First-principles data

La2PdPtSi4 (Amm2)
functional: DFT-r2SCAN
plasma frequency: 4.37 eV
rms Fermi velocity: 6.51 ×10⁵ m/s
resistivity times mean free path: 17.6 ×10⁻¹⁶ Ω m²
lowest plasma frequency: 3.25 eV
highest plasma frequency: 4.91 eV
resistivity times mean free path along best axis: 14.7 ×10⁻¹⁶ Ω m²

Ga6Mg2Ru (P-3m1)
functional: DFT-r2SCAN
plasma frequency: 4.13 eV
rms Fermi velocity: 6.46 ×10⁵ m/s
resistivity times mean free path: 20.0 ×10⁻¹⁶ Ω m²
lowest plasma frequency: 3.92 eV
highest plasma frequency: 4.24 eV
resistivity times mean free path along best axis: 19.4 ×10⁻¹⁶ Ω m²

CuPd2S4 (Fd-3m)
functional: DFT-r2SCAN
plasma frequency: 3.07 eV
rms Fermi velocity: 3.19 ×10⁵ m/s
resistivity times mean free path: 17.8 ×10⁻¹⁶ Ω m²

GaSi2Ta5 (I4/mcm)
functional: DFT-r2SCAN
plasma frequency: 2.74 eV
rms Fermi velocity: 4.75 ×10⁵ m/s
resistivity times mean free path: 32.6 ×10⁻¹⁶ Ω m²
lowest plasma frequency: 2.58 eV
highest plasma frequency: 3.03 eV
resistivity times mean free path along best axis: 27.0 ×10⁻¹⁶ Ω m²

B3Ru7 (P6_3mc)
functional: DFT-r2SCAN
plasma frequency: 2.69 eV
rms Fermi velocity: 1.91 ×10⁵ m/s
resistivity times mean free path: 15.0 ×10⁻¹⁶ Ω m²
lowest plasma frequency: 2.49 eV
highest plasma frequency: 3.06 eV
resistivity times mean free path along best axis: 12.1 ×10⁻¹⁶ Ω m²

BiTiZr4 (C2/c)
functional: DFT-r2SCAN
plasma frequency: 1.90 eV
rms Fermi velocity: 1.79 ×10⁵ m/s
resistivity times mean free path: 26.3 ×10⁻¹⁶ Ω m²
lowest plasma frequency: 1.43 eV
highest plasma frequency: 2.21 eV
resistivity times mean free path along best axis: 19.9 ×10⁻¹⁶ Ω m²

InMgTm (P-62m)
functional: DFT-r2SCAN
plasma frequency: 2.09 eV
rms Fermi velocity: 5.68 ×10⁵ m/s
resistivity times mean free path: 65.5 ×10⁻¹⁶ Ω m²
lowest plasma frequency: 1.76 eV
highest plasma frequency: 2.63 eV
resistivity times mean free path along best axis: 43.2 ×10⁻¹⁶ Ω m²

La2YPt2 (P4/mbm)
functional: DFT-r2SCAN
plasma frequency: 2.82 eV
rms Fermi velocity: 2.63 ×10⁵ m/s
resistivity times mean free path: 18.2 ×10⁻¹⁶ Ω m²
lowest plasma frequency: 2.77 eV
highest plasma frequency: 2.92 eV
resistivity times mean free path along best axis: 17.8 ×10⁻¹⁶ Ω m²